DFT results

Al(NMe2)3 adsorbed on α-quartz SiO2(0001) with 9.7 geminal silanols per nm², molecular adsorbate, areal density 0.70 nm⁻² by ωB97M-V//r2SCAN+rVV10 (remark: the same calculation in r2SCAN+rVV10 missed its lab check; counts from the monomer, though the vapour can be largely dimers; at best metastable, as a reacted form is lower in r2SCAN+rVV10) → adsorption energy (negative if bound) -0.40 eV